Computed values

| Compound | Case | Theory | Remark | +2/+1 trap level above the SnO valence band edge [eV] |
|---|---|---|---|---|
| an O vacancy near the interface of amorphous Al2O3 on SnO(001) | 2.6 Å into the amorphous Al2O3 from interface 2, at a site bonded to 3 Al | TASK | one site in one model; a metastable level in HSE06; a lower structure may be missing; the same calculation in HSE06 missed its lab check | 0.12 |